Calculations on gaseous Ru(MeCp)⁻ (triplet, anion of: (methylcyclopentadienyl)ruthenium) with r2SCAN-D4//ωB97X-D3(BJ) (remark: a ground state's spin is unsure) yield an electronic energy of the quintet relative to the triplet of 0.04 eV.
With B2GP-PLYP-D3(BJ)//ωB97X-D3(BJ), we obtain for gaseous MoO(OH)⁻ (triplet, anion of: hydroxooxomolybdenum) an electronic energy of the quintet relative to the triplet of 0.50 eV.
With PBE0-D3(BJ)//ωB97X-D3(BJ), we obtain for gaseous MoOBr⁻ (triplet, anion of: bromooxomolybdenum) (remark: a ground state's spin is unsure) an electronic energy of the quintet relative to the triplet of -0.15 eV.
Calculations on gaseous Re(O)H (name: hydridooxorhenium) with r2SCAN-D4//ωB97X-D3(BJ) (remark: a ground state's spin is unsure) yield an electronic energy of the quintet relative to the triplet of -0.08 eV.
Calculations on gaseous OsH⁻ (triplet, anion of: osmium monohydride) with PBE0-D3(BJ)//ωB97X-D3(BJ) (remark: a ground state's spin is unsure) yield an electronic energy of the quintet relative to the triplet of 0.16 eV.
With ωB97M-V//ωB97X-D3(BJ), we obtain for gaseous TiCp⁻ (triplet, anion of: (cyclopentadienyl)titanium) (remark: a ground state's spin is unsure) an electronic energy of the quintet relative to the triplet of 0.36 eV.
Calculations on gaseous Ru(EtCp)⁻ (triplet, anion of: (ethylcyclopentadienyl)ruthenium) with B2GP-PLYP-D3(BJ)//ωB97X-D3(BJ) (remark: a ground state's spin is unsure) yield an electronic energy of the quintet relative to the triplet of 0.19 eV.
Calculations on gaseous Os(OH)2 (name: dihydroxoosmium) with r2SCAN-D4//ωB97X-D3(BJ) (remark: a ground state's spin is unsure) yield an electronic energy of the quintet relative to the triplet of 0.19 eV.